Computed values

Calculations on the reaction CHO2* + H* → HCOOH at a full inhibitor layer of HCOOH (bound by HCOOH + OH* → CHO2* + H2O; 4.5 per nm²) on amorphous Al2O3 with 7.2 OH per nm² (1.11 nm² cell) with transition-state theory on r2SCAN+rVV10 (remark: this method missed its lab check on layers' densities and losses; one patch of a glass that a learned potential made; other bonds change too; the loss may only thin the layer; the slab has a lower form) yield a log10 of the site-normalised net rate (s⁻¹) at 150 °C, parallel reactions not considered of 0.1, a log10 of the site-normalised net rate (s⁻¹) at 250 °C, parallel reactions not considered of 3.0, a log10 of the site-normalised net rate (s⁻¹) at 350 °C, parallel reactions not considered of 4.8 and a log10 of the site-normalised net rate (s⁻¹) at 450 °C, parallel reactions not considered of 6.0. With r²SCAN, we obtain for an O atom (bonded to 2 In and 2 Zn; 3.64 Å from the defect) at interstitial H (charge -1; as H on metal; nearest metals Zn at 1.7 Å, Zn at 1.8 Å, Zn at 2.5 Å, Zn at 2.6 Å and Zn at 3.0 Å) in amorphous InZnO_x (In/Zn = 1/3) (remark: not checked against measurements; a learned potential made the glass; usually not the lowest form at this charge; includes a lasting rearrangement of the glass; without the cell's charged background, about 0.2 eV higher per unit of positive charge; with the core hole its sign may differ) an initial-state contribution to the O 1s binding energy shift from the average over O atoms in the defect-free film of -0.19 eV and an initial-state chemical shift of the O 1s XPS binding energy from the same atom's defect-free value of -0.24 eV. Calculations on polar orthorhombic (Pca21) HfO2 with Sr on 3.12% of the cation sites and compensating vacancies on 1.56% of the O sites ((111) film at +2% biaxial strain, one quasi-random Hf31SrO63 cell, uniform polarization reversal with oxygen crossing the cation planes, through Pbcm) with r2SCAN+rVV10 yield a transition-state volume per cation of 33.57 Å3 and a computed band gap (at the transition state) of 3.97 eV. Calculations on the reaction Hf* + 4 F* + C2H6(g) → Hf vacancy + HfF3(C2H5)(g) + HF(g) at a top Hf atom (originally bonded to already come out onto the surface, 6.3 Å from its site, and has 6 F) on fluorinated monoclinic HfO2(-111), with 18.3 F per nm² (in a rebuilt form of the surface, 1.31 nm² cell) with rev-vdW-DF2//r2SCAN+rVV10 (remark: r2SCAN+rVV10 missed its lab check on which materials etch; the surface has many rebuilt forms, and lower ones may exist; the surface is metastable, as it has a lower form) yield an overall reaction energy per removed atom of 4.52 eV. Calculations on anatase TiO2 co-doped with 1 Zn and 1 W on Ti sites per 8 formula units (lowest arrangement found, stress-free, space group P-42m) with DD-PBE0 on r2SCAN+rVV10 geometries (remark: not checked against measurements) yield a computed band gap of 3.59 eV. With ωB97X-D3(BJ), we obtain for gaseous FeI2(CO) (name: carbonyldiiodoiron) a Hirshfeld partial charge on iron of 0.27 e, a Hirshfeld atomic charge of each I of -0.21 e, a sum of Hirshfeld atomic charges over the CO ligand of 0.16 e, a Hirshfeld spin population ρ_spin(Fe) of 3.59, a Hirshfeld spin population per I atom of 0.18 and a carbonyl ligand Hirshfeld spin population of 0.04. Calculations on the polar dissociation of an isolated ZnH(CF3) molecule to Zn(CF3)⁺ and H⁻ by electron impact with CCSD(T)//ωB97X-D3(BJ) (remark: not checked against measurements) yield a thermodynamic energy threshold E_thr at 0 K of 10.90 eV. Calculations on interstitial H (charge 0; as H on metal; nearest metals Zn at 1.7 Å, Zn at 1.9 Å, Ga at 2.9 Å, Zn at 3.6 Å and Ga at 3.7 Å) in amorphous GaZnO_x (Ga/Zn = 1/2) with LAK on r2SCAN geometries (remark: not checked against measurements; a learned potential made the glass; the structure isn't a minimum in HSE06; this form is never the stable one in HSE06) yield an rms width of the whole ESR spectrum from In, Ga and H hyperfine coupling of 11.3 mT, an overall ESR hyperfine broadening from In, Ga and H nuclei (standard deviation σ, single dominant nucleus excluded) of 1.0 mT and a participation ratio (PR) of the spin density as a fraction of a roughly 160-atom cell of 0.060. With r²SCAN, we obtain for an In atom (bonded to 6 O at 2.04 to 2.30 Å) in amorphous In-Ga-Zn oxide (In:Ga:Zn = 5:1:3) (defect-free, quenched sample 2) (remark: such values missed their lab check, which had only other elements; a learned potential made the glass) a ¹¹⁵In quadrupolar coupling constant C_Q of -209 MHz and a quadrupolar asymmetry parameter η_Q of 0.42. Calculations on the band of the O-H stretch of OH bonded to two La (mixed with the O-H stretch of OH bonded to three La; one mode per cell) on hydroxylated hexagonal La2O3(0001), with 10.0 OH per nm² (1.2 nm² cell) with rev-vdW-DF2 (remark: not checked against measurements; one of several forms of this termination) yield an IR band intensity per simulation cell (electric field along the surface normal) of 0.7 km/mol. With HSE06 ΔSCF on r2SCAN+rVV10 geometries, we obtain for a Si atom (in C6H18N3Si; bonded to 3 N, and to O of the surface) of reacted SiH(NMe2)3 (split into C6H18N3Si (on O and Zn) and H (on Ga)) on bare a-InGaZnO4 (coverage 0.86 per nm²) (remark: its lab check passed, but had no case like this; one small patch, and a learned potential made the glass; other products may be lower) an E_B(Si 2p3/2) (adsorbate-free surface E_vac = 0, calibrated to one experimental line) of 107.57 eV. Calculations on the etch step *WCl3 + *Cl → WCl4(g) (the W is an adatom, and takes Cl from the terrace) on W(110) with 3.5 Cl per nm² on its terrace (1.13 nm² cell) with RPBE//r2SCAN+rVV10 (remark: not checked against measurements; the open-shell product is less sure) yield an energy change of reaction through to fully separated products of 3.91 eV. Calculations on hydrolysis of the Si–N bond in the silicon nitride cluster model Si(NH2)3-NHSiF3 by water in aqueous solution (3 further explicit waters, in pure water, associative path) with r2SCAN-D4/SMD//B3LYP-D4 (remark: this method missed its lab check; in ωB97M-V/SMD it lies below a neighboring minimum, so is no barrier from that side) yield a Gibbs free energy change from the isolated reactants to the second transition state (involving 2 H transfers) at 25 °C of 49.8 kJ/mol. With r2SCAN+rVV10, we obtain for non-polar orthorhombic (Pbcn) HfO2 with Al on 6.25% of the cation sites, compensating vacancies on 1.56% of the O sites and uncompensated vacancies on 1.56% of the O sites (stress-free, one quasi-random Hf30Al2O62 cell) a Bader charge of Al (average) of 2.60 e, a Bader charge of Hf (average) of 2.69 e and a Bader charge of O (average) of -1.39 e. With r2SCAN+rVV10//rev-vdW-DF2, we obtain for the overall reaction TiCl4(g) + 8 SiHCl3(g) = TiSi2(s) + 4 SiCl4(g) + 2 SiCl2(g) + 8 HCl(g) (remark: this method missed its lab check, putting depositions too far uphill) an electronic contribution to the reaction energy of 10.18 eV, a Gibbs reaction energy at 200 °C, all gases at 1 bar each of 7.03 eV, a Gibbs reaction energy at 300 °C, all gases at 1 bar each of 6.42 eV and a Gibbs reaction energy at 400 °C, all gases at 1 bar each of 5.81 eV. With LAK, we obtain for LaIr3 [R-3m] (r2SCAN structure) a G/A (ballistic) across (0001) of 0.417 ×10¹⁵ S/m², a G/A (ballistic) across (10-10) of 0.423 ×10¹⁵ S/m², a G/A (ballistic) across (11-20) of 0.421 ×10¹⁵ S/m² and a G/A (ballistic) across (10-11) of 0.425 ×10¹⁵ S/m². Calculations on adsorbed SiF2N(CH3)2 on the Ru/Si-terminated (110) surface of CsCl-type RuSi with rev-vdW-DF2 yield a d_min(N–Ru), adsorbate N to surface Ru of 2.31 Å, a d_min(Si–Ru), adsorbate Si to surface Ru of 2.35 Å, a C-N bond length of the adsorbed species of 1.49 Å, a N-Si bond length of the adsorbed species of 1.85 Å and a Si-F bond length of the adsorbed species of 1.62 Å. With CCSD(T)//ωB97X-D3(BJ), we obtain for the gas-phase ion-pair formation e⁻ + InI2 → InI⁺ + I⁻ + e⁻ (remark: not checked against measurements) a thermodynamic energy threshold E_thr at 0 K of 6.73 eV. With PBE0-D3(BJ)/SMD//B3LYP-D4, we obtain for the aqueous cleavage of the Y-O bond of Y(OH)2(H2O)-OY(OH)2(H2O) (a cluster model of Y2O3) by H3PO4 (3 further explicit waters, etchant at 1 mol/L, a path on which the metal first binds the new group) (remark: this method missed its lab check; no saddle was found, so a constrained structure stands in for it; in ωB97M-V/SMD it lies below a neighboring minimum, so is no barrier from that side; includes the metal's uptake of water; the metal may hold too few waters; forms with a further bridge, which can be much lower, were left out) a G_rel of the 1st TS (forming Y–O bond, 25 °C, zero at separated reactants) of -116.7 kJ/mol. With CCSD(T)//ωB97X-D3(BJ), we obtain for the gas-phase dissociative ionization e⁻ + SiMe2(OiPr) → SiMe(OiPr)⁺ + CH3 + 2 e⁻ (remark: not checked against measurements) a thermodynamic energy threshold E_thr at 0 K of 9.96 eV. With PBE0-D3(BJ)/SMD//B3LYP-D4 with no outer waters, we obtain for the aqueous conversion of [Mn(C6H5N3)(H2O)5]²⁺ (octahedral, sextet, ligand bound by 1 ring N, protonated at ring N) to [Mn(C6H5N3)(H2O)6]²⁺ (pentagonal bipyramidal, sextet, ligand bound by 1 ring N, protonated at ring N) (balanced by liquid water; ligand, in any protonation state: benzotriazole) (remark: not checked against measurements) a standard Gibbs free energy change at 25 °C of 27.9 kJ/mol. Calculations on the elementary step SiHCl3* + * → SiHCl2* + Cl* on Mo(110) with harmonic transition-state theory on rev-vdW-DF2 (remark: this method missed its lab check on barriers; the path may rise further; it probably has a faster way to split; only an estimate, as no saddle converged; further bonds break past the saddle) yield a log10 of the forward rate coefficient in s⁻¹ at 200 °C of 10.7, a log10 of the forward rate coefficient in s⁻¹ at 300 °C of 11.0, a log10 of the forward rate coefficient in s⁻¹ at 400 °C of 11.2, a log10 of the backward rate constant in site⁻¹ s⁻¹ at 300 °C and unit coverages of -13.7 and a log₁₀ of the surface reaction probability per collision from the gas phase at 300 °C of -0.4. With r2SCAN on r2SCAN+rVV10 geometries, we obtain for the reaction Ta-O + H2 → Ta-H + H-O of one molecule with one Ta-O bond in Ta2O5 (amorphous) (at one 1.98 Å bond picked for a low transition state and for a low product, with the attacked Ta bonded to 5 O, and the leaving O to 2 Ta at an angle of 105° to the bond) (remark: barely checked against measurements; a learned potential made the glass; other bonds change too; probably about 0.2 eV too low, to judge by coupled cluster on molecules; the search is unsure in glasses with a metal; reducing the cations instead may be far more favourable; the attacked bond doesn't fully break) a transition-state energy relative to the gas-phase molecule and pristine glass of 0.79 eV and an activation barrier ΔE‡ referenced to the molecule's most stable precursor state at the bond of 0.74 eV. With rev-vdW-DF2, we obtain for the reaction Mo(C6H6)* → Mo(cyclo[CCHCHCHCHCH])* + H* on Si-terminated Mo3Si(110) (remark: this method puts whole depositions too far uphill) a reaction energy E_rxn, non-interacting separate adsorbates of 0.54 eV. Calculations on an antimony substitutional on germanium in argutite (GeO2) (charge +1, no free-carrier scattering, 1e20 defects/cm³, averaged over directions) with r2SCAN + T-matrix and Boltzmann transport (remark: this method missed its lab check on dopants that give free carriers; the defect's scattering is probably a little low) yield a decrease in the lattice contribution to the thermal conductivity at 300 K of 9.4 % and an additional thermal resistivity at 300 K of 1.9 m K/kW. Calculations on the gas-phase dissociation AlMe3(py) → AlMe3 + pyridine (py: pyridine) with r2SCAN-D4//ωB97X-D3(BJ) (remark: not checked against measurements) yield a BDE at 0 K of 1.13 eV. Calculations on an isolated pair of neutral Na and Pd atoms (lowest electronic state found, spin-unrestricted) with scalar-relativistic r2SCAN yield a number of unpaired electrons (n_α − n_β) at r = 0.2 Å of 3, a number of unpaired electrons (n_α − n_β) at r = 0.25 Å of 3, a number of unpaired electrons (n_α − n_β) at r = 0.3 Å of 3, a number of unpaired electrons (n_α − n_β) at r = 0.35 Å of 3, a number of unpaired electrons (n_α − n_β) at r = 0.4 Å of 1 and a number of unpaired electrons (n_α − n_β) at r = 0.45 Å of 1. Calculations on copper at an interstitial site in MgO (charge +1) with GGA-PBEsol yield a separation between the copper atom and each of its 4 nearest oxygen atoms of 1.95 Å and a separation between the copper atom and each of its 4 nearest magnesium atoms of 2.18 Å. With r2SCAN+rVV10, we obtain for B2H6 adsorbed on Ge(100)-(2×1), with one H on each dimer atom (coverage 0.78 per nm², intact) an E_def(surface) of 0.00 eV, an energy cost of distorting the adsorbate from its free geometry to its adsorbed geometry of 0.00 eV, an E_int between the deformed adsorbate and surface of -0.20 eV and a change in nonlocal dispersion energy on adsorption of -0.16 eV. Calculations on the removal of one surface atom as SiH3(g) on Si(111) bearing one H per top Si atom, following adsorption of 6.9 H per nm² (1.15 nm² cell) with rev-vdW-DF2//r2SCAN+rVV10 (remark: not checked against measurements; a rebuilt layer, which a real surface needn't reach; an upper bound) yield a removal energy at the easiest site found, with any ligands taken from the surface of 2.44 eV. With scalar-relativistic LDA, we obtain for an isolated neutral Li–F atom pair (lowest electronic state found, relative to the separate atoms) (remark: not checked against measurements) an interaction energy ΔE_int at 0.05 Å of 5699.0 eV, an interaction energy ΔE_int at 0.07 Å of 3666.2 eV, an interaction energy ΔE_int at 0.1 Å of 2220.9 eV, an interaction energy ΔE_int at 0.125 Å of 1580.6 eV, an interaction energy ΔE_int at 0.15 Å of 1170.4 eV and an interaction energy ΔE_int at 0.2 Å of 688.7 eV. Calculations on antiparallel bilayer SnSe2 with AbC AcB stacking (under a vertical pressure of 8 GPa, sites lettered from the bottom, anions in capitals) with HSE06 on r2SCAN+rVV10 geometries (remark: not checked against measurements) yield an average electrostatic potential at the top-layer atoms relative to the bottom-layer atoms of 81.7 mV.